Calculated properties

- [NbOF₃(OH)(H₂O)]⁻ = [NbOF₃(OH)₂]²⁻ + H⁺ (aqueous): r2SCAN-D4/SMD//B3LYP-D4 with 12 explicit outer waters (remark: the same calculation in ωB97M-V/SMD missed its lab check; the method's mean absolute error on like measurements is 2.6 log units) pKa at 25 °C 4.7
- gas-phase reaction e + YBr₂ → YBr + Br⁺ + 2e: CCSD(T)//ωB97X-D3(BJ) (remark: not checked against measurements) thermochemical threshold energy at 0 K 15.85 eV
- hydrogen-passivated Si(100)-2×1 surface with one hydrogen atom on each dimer atom, etch step (*Si)2(*SiH)Si(NH2) + HF(g) → (*Si)2SiF(NH2) + *SiH2 (HF breaking the Si-Si dimer bond), supercell cross-section 1.18 nm²: HSE06-D3(BJ)//r2SCAN+rVV10 with a ωB97M-V cluster correction (remark: not checked against measurements) adsorption energy before reaction (negative if bound) -0.49 eV, reaction energy (from the separated reactants to the product) -1.61 eV
- reaction 2 RuCl4(g) + 3 SiHCl3(g) + 7 H2(g) → Ru2Si3(s) + 17 HCl(g): optB88-vdW//rev-vdW-DF2 (remark: this method missed its lab check, putting depositions too far uphill) electronic reaction energy 1.11 eV, reaction free energy with each gas at 1 bar (200 °C) -2.08 eV, reaction free energy with each gas at 1 bar (300 °C) -2.75 eV, reaction free energy with each gas at 1 bar (400 °C) -3.41 eV
- thermal ALD of RuAl on Al-terminated RuAl(100) from Ru(dmbd)(CO)3, then Al(CH3)3, then H2, doses: 10 Pa for 2 s then 100 Pa for 10 s then 100 Pa for 10 s, with 5 s purges, dmbd: 2,3-dimethylbutadiene: a mean-field microkinetic model on rev-vdW-DF2 (worse than guessing on published processes) (remark: this model missed its lab check; growth from the precursor alone may be false; the model has no sink for the precursor's carbon, so any that stays limits growth; growth, off the film's composition, with solid C favoured; the co-reactant alone keeps depositing its own metal) net Al growth per cycle (400 °C) 3.5 atoms/nm², net Ru growth per cycle (400 °C) 0.28 atoms/nm²
- interstitial Ni inside the layer of free-standing monolayer GaSe: dielectric-dependent range-separated hybrid r2SCAN (remark: such values missed their lab check) transition level above valence band (+1/0) 1.46 eV, transition level below conduction band (+1/0) 2.27 eV, transition level relative to the vacuum level (+1/0) -5.33 eV, transition level above valence band (0/-1) 3.43 eV, transition level below conduction band (0/-1) 0.30 eV, transition level relative to the vacuum level (0/-1) -3.36 eV
- reaction Ir(C2H4)2(Cp)* → Ir(C2H4)(Cp)* + C2H4* on Ir(211): optB88-vdW//rev-vdW-DF2 (remark: this method puts whole depositions too far uphill) reaction energy (each species adsorbed separately) -1.82 eV
- hexagonal lanthanum oxide in P3̄m1, germanium-on-lanthanum substitution neighboring an oxygen vacancy defect (GeLa–VO), most stable geometry for each charge state: HSE06 (remark: not checked against measurements) lowest principal value of the elastic dipole (positive if it expands the crystal) (charge +3, Fermi level at the valence band top) -8.4 eV, middle principal value of the elastic dipole (positive if it expands the crystal) (charge +3, Fermi level at the valence band top) -2.9 eV, highest principal value of the elastic dipole (positive if it expands the crystal) (charge +3, Fermi level at the valence band top) 9.7 eV
- an O vacancy near the interface of HfO2/SiO2 on Si(001), 0.3 Å into the Si from interface 1, the upper (001) face of Si against SiO2, total charge 0, reaction: among the atoms of Si-Si + HCl, a step that breaks Si-Si, Hf-Cl and O-H and forms Si-H, Si-Cl and Si-H: HISS (remark: one path at one site in one model; a more direct path may be much lower; an end point may not be fully relaxed; more than one step, with one saddle converged; not checked against measurements) forward barrier 2.10 eV
- amorphous SiO₂ with a surface OH concentration of 4.1 per nm², reaction O-H* + O-MoOCl3* → (O)2MoOCl2* + HCl (later ligand exchange; following O-H* + MoOCl4 → O-MoOCl3* + HCl; the grafted Mo is bonded to one O and one OH of the surface), periodic surface cell, 1.45 nm²: RPBE//r2SCAN+rVV10 (remark: r2SCAN+rVV10 missed its lab check on barriers; one patch of a glass that a learned potential made) activation barrier 0.88 eV, reverse barrier (from the adsorbed products) 0.52 eV
- polar orthorhombic ZrO₂ with Ti substituting for 25% of the cations, stress-free, one Zr₂₄Ti₈O₆₄ SQS, homogeneous ferroelectric reversal, oxygen shifting across the cation planes via the Pbcm phase: LDA (remark: not checked against measurements) switching barrier 87.5 meV per formula unit, energy of the reversed state relative to the start, with the dopants left in place -1.4 meV per formula unit, spontaneous polarization (half the charge switched along c) 67.9 μC/cm²
- freestanding (111)-oriented ZrO₂ thin film 5 cation layers thick, cut from the ferroelectric orthorhombic Pca2_1 phase, 4 adsorbed H₂O per face in a 46 Å² cell, negative face given 1 H⁺ taken from the positive face, polar direction c: r2SCAN+rVV10 (remark: not checked against measurements) mean bond length of O bound to 3 cations (at the polarization's positive face) 2.14 Å, mean Bader charge of O bound to 3 cations (at the polarization's positive face) -1.31 e, mean bond length of O bound to 4 cations (at the polarization's positive face) 2.20 Å, mean Bader charge of O bound to 4 cations (at the polarization's positive face) -1.34 e, mean bond length of OH bound to 1 cation (at the polarization's positive face) 2.12 Å, mean Bader charge of OH bound to 1 cation (at the polarization's positive face) -0.70 e